Calculated properties

MgNi2Sn (Fm-3m, #225), grain-boundary-free, perfectly rough surfaces (p = 0), orientationally averaged / r2SCAN + a Boltzmann size-effect model (remark: not checked against measurements; its bulk resistivity comes from a calculation that missed its lab check) / square-wire resistivity at 295 K and 5 nm linewidth 26.1 uOhm cm / square-wire resistivity at 295 K and 10 nm linewidth 17.6 uOhm cm / square-wire resistivity at 295 K and 20 nm linewidth 13.1 uOhm cm / square-wire resistivity at 295 K and 50 nm linewidth 10.3 uOhm cm